{"compound": "zirconium tungsten silicide (Zr4WSi5)", "space_group": "R-3m, rhombohedral", "method": "MACE-MPA-0 (machine-learned potential)", "volume [Å³ per atom]": 19}
{"compound": "YScGa4N6", "space_group": "Cm", "system": "-1.2% biaxial strain in the (001) plane", "method": "PBE", "volume [Å³ per atom]": 13}
{"compound": "Pt-Ni-Al compound Pt3NiAl4", "space_group": "R3, rhombohedral", "system": "biaxial ε_∥ = -2.4%, (0001) plane", "method": "PBEsol", "volume [Å³ per atom]": 14}
{"compound": "calcium praseodymium chromium oxide (CaPrCr2O6)", "space_group": "Pmn21, orthorhombic", "method": "PBE+U", "volume [Å³ per atom]": 12}
{"compound": "manganese gallium aluminum germanide (Mn2GaAl2Ge)", "space_group": "P4mm, tetragonal", "system": "biaxial ε_∥ = -0.8%, (001) plane", "method": "PBE", "volume [Å³ per atom]": 15}
{"compound": "hafnium vanadium oxide (HfVO4)", "space_group": "Cmmm, orthorhombic", "system": "biaxial ε_∥ = +1.5%, (001) plane", "method": "CHGNet 0.3.0 (machine-learned potential)", "volume [Å³ per atom]": 12}
{"compound": "Ni-Ag-Cu compound NiAgCu2", "space_group": "I-4m2, tetragonal", "system": "[110] axis strained uniaxially by -2.4%", "method": "LDA", "volume [Å³ per atom]": 12}
{"compound": "AuCuO", "space_group": "Cmme", "method": "PBEsol", "volume [Å³ per atom]": 15}
{"compound": "Sn2GeSiO8", "space_group": "P2/m, monoclinic", "system": "biaxial ε_∥ = -1%, (001) plane", "method": "MACE-MPA-0 (machine-learned potential)", "volume [Å³ per atom]": 11}
{"compound": "zirconium titanium nitride (ZrTi5N6)", "space_group": "C2/m, monoclinic", "system": "[100] axis strained uniaxially by -1.2%", "method": "PBE", "volume [Å³ per atom]": 10}
{"compound": "AlB3N4", "space_group": "Imm2, orthorhombic", "system": "at 1.5 GPa", "method": "PET-MAD-S 1.6+D3(BJ) (machine-learned potential)", "volume [Å³ per atom]": 10}
{"compound": "Au4PbSnP4", "space_group": "Amm2", "system": "at 2 GPa", "method": "PBE", "volume [Å³ per atom]": 21}